Simulation summary

When the surface reaction PO(ads) → O(ads) + P(ads) on Si-terminated NiSi2(111) is calculated with harmonic transition-state theory on optB88-vdW//rev-vdW-DF2 (remark: the same calculation in rev-vdW-DF2 missed its lab check on barriers), the log10 of the rate constant of the forward reaction in s⁻¹ at 200 °C is 5.6, the log10 of the rate constant of the forward reaction in s⁻¹ at 300 °C is 7.0, the log10 of the rate constant of the forward reaction in s⁻¹ at 400 °C is 7.9 and the log10 of the reverse rate constant in s⁻¹ at 300 °C, per site at unit coverages is 6.8. We ran harmonic transition-state theory on rev-vdW-DF2 on the elementary step Al(CH3)3Cl* → Al(CH3)3* + Cl* at the Al/Rh-terminated (110) surface of RhAl (remark: this method missed its lab check on barriers; a pose with a barely broken bond is lower) and found that its log10 of the rate constant of the forward reaction in s⁻¹ at 200 °C is 11.0, its log10 of the rate constant of the forward reaction in s⁻¹ at 300 °C is 11.3 and its log10 of the rate constant of the forward reaction in s⁻¹ at 400 °C is 11.5.